Compound  Symmetry  System  Theory  Remark  Calculated energy separation between the highest filled and lowest empty states [eV]  Total magnetic moment per cell [Bohr magnetons]  Maximum spin magnetic moment on a single atom [Bohr magnetons]
rhombohedral O6RuScSr2  #148  neutral scandium-on-strontium antisite defect (Sc_Sr), calculated in a cell of 30 atoms  HSEsol  not the ground state  0.000  8  1.708